Q: What does DFT (PBE) give for trigonal TiSi2C3 (No. 156) (remark: doubtful)?
A: The hole effective mass m_h* harmonically averaged over directions is 0.792 mₑ.

Q: What does GLLB-SC give for orthorhombic HfZrSi2O8 (No. 38) (at 3 GPa)?
A: The hole effective mass m_h* harmonically averaged over directions is 1.644 mₑ.

Q: What does PW91 give for trigonal SnSi5C6 (No. 156) (-3.6% biaxial strain in the (10-10) plane)?
A: The hole effective mass m_h* harmonically averaged over directions is 0.627 mₑ.

Q: What does DFT (PBEsol) give for rhombohedral Ti2Si3C5 (No. 160) (+0.8% uniaxial strain along [1-100]) (remark: doubtful)?
A: The hole effective mass m_h* harmonically averaged over directions is 1.415 mₑ.

Q: What does GLLB-SC give for a sheet of SnGeBi4Te8?
A: The hole effective mass m_h* harmonically averaged over directions is 0.468 mₑ.

Q: What does DFT (PBEsol) give for chalcopyrite CdGeP2?
A: The hole effective mass m_h* harmonically averaged over directions is 0.147 mₑ and the T_m is 800.1 K.
In experiments on CdGeP2 (I-42d), the melting point is 1049 K (chalcopyrite).

Q: What does DFT (PBEsol) give for cubic LiLaHfTiO6 (No. 216) (remark: doubtful)?
A: The hole effective mass m_h* harmonically averaged over directions is 1.401 mₑ.

Q: What does rev-vdW-DF2 give for tetragonal ordered Mg0.5Zn0.5Cl2 (No. 115) (+2% uniaxial strain along [110], other dimensions held) (remark: doubtful)?
A: The hole effective mass m_h* harmonically averaged over directions is 1.883 mₑ.